DFT results

| Crystal | Symmetry | System | Theory | Remark | Result |
|---|---|---|---|---|---|
| 4H-SiC | P6_3mc, #186 | Si-site Au (AuSi), 4H structure, defect on Si_h with net charge -1 and 2 unpaired electrons, carrier scattering not included, 1e20 defects per cm³, mean over crystal directions | HSE06 (partly with r²SCAN force constants) + T-matrix and Boltzmann transport | the same calculation in r2SCAN missed its lab check on dopants that give free carriers; the defect's scattering is probably a little low; leaves out scattering by the defect's spin or reorientation; from a small supercell, whose images affect the defect strongly; the force constants are rough | lattice thermal conductivity at 300 K with defect scattering from force-constant changes only 157 W/(m K) |
| corundum-type Ga2O3 | - | Ga-site Zr (ZrGa), direction-averaged, q = +1, n_def = 1e20 cm⁻³, carrier-phonon scattering not included | PBEsol (partly with r²SCAN force constants) + T-matrix and Boltzmann transport | the same calculation in r2SCAN missed its lab check on dopants that give free carriers | lattice thermal conductivity at 300 K with defect scattering from the mass difference only 15.1 W/(m K) |
| BN | F-43m | Sn on B's site, charge +1, no free-carrier scattering, 1e20 defects/cm³ | PBEsol (partly with r²SCAN force constants) + T-matrix and Boltzmann transport | the same calculation in r2SCAN missed its lab check on dopants that give free carriers; the defect's scattering is probably a little low; from a small supercell, whose images affect the defect strongly | LTC at 300 K with a 20 nm boundary MFP 57.7 W/(m K); LTC at 300 K with a 100 nm boundary MFP 140 W/(m K); LTC at 300 K with a 1000 nm boundary MFP 228 W/(m K) |
| wurtzite AlN | P6_3mc, #186 | H at an interstitial site (H_{i}), direction-averaged, q = -1, n_def = 1e20 cm⁻³, carrier-phonon scattering not included | PBEsol (partly with r²SCAN force constants) + T-matrix and Boltzmann transport | the same calculation in r2SCAN missed its lab check on dopants that give free carriers; the defect's scattering is probably a little low | lattice thermal conductivity at 300 K with defect scattering from force-constant changes only (defect mass neglected) 240 W/(m K) |
| ZnInGaO4 | R3m, #160 | Zn-site Li (LiZn), ordered structure, -1 charge state, defect concentration 1×10²⁰ cm⁻³, electron-phonon scattering neglected | r²SCAN + T-matrix and Boltzmann transport | this method missed its lab check on dopants that give free carriers; the defect's scattering is probably a little low; the real, disordered material conducts heat much less well | κ_L (⊥ c, 300 K) 24.1 W/(m K); phonon thermal conductivity parallel to the c-axis at T = 300 K 18.6 W/(m K) |
| C | Fd-3m, #227 | substitutional Pd (PdC), charge state -1, 3 unpaired electrons, free-carrier scattering neglected | PBEsol (partly with r²SCAN force constants) + T-matrix and Boltzmann transport | the same calculation in r2SCAN missed its lab check on dopants that give free carriers; leaves out scattering by the defect's spin or reorientation; rough, as it's largely extrapolated to long waves; from a small supercell, whose images affect the defect strongly | lattice thermal conductivity (LTC) with 1 × 10^21 defects/cm^3 at T = 300 K 120 W/(m K) |
| α-Al2O3 | R-3c | Zn on Al's site, charge -1, no free-carrier scattering, 1e20 defects/cm³, averaged over directions | r²SCAN + T-matrix and Boltzmann transport | this method missed its lab check on dopants that give free carriers; the defect's scattering is probably a little low | lattice thermal conductivity at 300 K with defect scattering from force-constant changes only 36.2 W/(m K) |
| cubic In2O3 | - | In-site Pd (PdIn), indium site of S6 point symmetry, charge q = +1, scattering from mobile carriers omitted, [defect] = 1 × 10²⁶ m⁻³ | r²SCAN + T-matrix and Boltzmann transport | this method missed its lab check on dopants that give free carriers; the defect's scattering is probably a little low | LTC at 300 K with a 20 nm boundary MFP 3.63 W/(m K); LTC at 300 K with a 100 nm boundary MFP 6.07 W/(m K); LTC at 300 K with a 1000 nm boundary MFP 10.2 W/(m K) |
| zinc-blende GaP | F-43m | O on P's site, charge +1, no free-carrier scattering, 1e20 defects/cm³ | PBEsol (partly with r²SCAN force constants) + T-matrix and Boltzmann transport | the same calculation in r2SCAN missed its lab check on dopants that give free carriers; the defect's scattering is probably a little low; rough, as an atom is too loosely held to be harmonic | LTC at 300 K with a 20 nm boundary MFP 6.49 W/(m K); LTC at 300 K with a 100 nm boundary MFP 13.4 W/(m K); LTC at 300 K with a 1000 nm boundary MFP 20.8 W/(m K) |
| zinc-blende AlAs | F-43m | Be on Al's site, charge -1, no free-carrier scattering, 1e20 defects/cm³ | PBEsol (partly with r²SCAN force constants) + T-matrix and Boltzmann transport | the same calculation in r2SCAN missed its lab check on dopants that give free carriers; the defect's scattering is probably a little low | lattice thermal conductivity at 300 K with defect scattering from force-constant changes only 63.2 W/(m K) |